First-principles data

crystal  case  theory  remark  thermochemical threshold energy at 0 K [eV]
gas-phase ion-pair formation e⁻ + Cu(acac)(NCMe) → Cu(NCMe)⁺ + acac⁻ + e⁻  NCMe: acetonitrile, acac: acetylacetonato  B2GP-PLYP-D3(BJ)//ωB97X-D3(BJ)  not checked against measurements  7.05
gas-phase dissociative electron attachment e⁻ + SiF3(acac) → SiF3 + acac⁻  acac: acetylacetonato  B2GP-PLYP-D3(BJ)//ωB97X-D3(BJ)  not checked against measurements  1.99
gas-phase electron-impact dissociative ionization NClBr₂ + e⁻ → Cl⁺ + NBr₂ + 2e⁻  -  CCSD(T)//ωB97X-D3(BJ)  not checked against measurements  14.49
dissociative electron ionisation of an isolated CrI molecule into Cr⁺, neutral I and 2 outgoing electrons  -  ωB97M-V//ωB97X-D3(BJ)  not checked against measurements; includes a large, rough spin-orbit shift  9.41
NbOCl₂⁻ + Cl dissociation channel of electron attachment to an isolated NbOCl₃ molecule  -  ωB97M-V//ωB97X-D3(BJ)  not checked against measurements; a ground state's spin is unsure  2.23
the gas-phase dissociative electron attachment e⁻ + RhCp(CO)(SMe2) → Rh(CO)(SMe2) + Cp⁻  -  r2SCAN-D4//ωB97X-D3(BJ)  not checked against measurements  1.75
Si(SiCl₃)Cl₂⁺ + SiCl₃⁻ channel in the electron-impact ion-pair dissociation of gas-phase Si₃Cl₈  parent molecule: octachlorotrisilane  ωB97M-V//ωB97X-D3(BJ)  not checked against measurements  7.67
the gas-phase ion-pair formation e⁻ + Al(SH)2 → Al(SH)⁺ + SH⁻ + e⁻  -  ωB97M-V//ωB97X-D3(BJ)  not checked against measurements  8.42